Computed values

[DFT-PBEsol] V₂Co (I4/mcm, tetragonal), in the Ta₂Co lattice: computed Eg = 0.00 eV
[DFT-HSE06] ZrRhPdAl (F4̄3m, cubic): density of states N(E) averaged over approximately EF ± 0.2 eV = 0.530 states/eV per atom, Fermi-surface average of vF = 5.187 10⁵ m/s